RPBE gives a single Ru adatom on Co(0001) with Pt in a quarter of its top layer (remark: the added element's arrangement is assumed) a minimum adatom–Co distance at the TS of the lowest-barrier hop of 2.27 Å, a Δz from the clean surface's topmost atom, at the saddle point of the hop with the lowest activation energy of 1.79 Å, a QTAIM (Bader) charge at the saddle point of the lowest-barrier hop of 0.10 e and a magnitude of the adatom's Hirshfeld spin moment at the transition state of the lowest-barrier hop of 2.33 μ_B.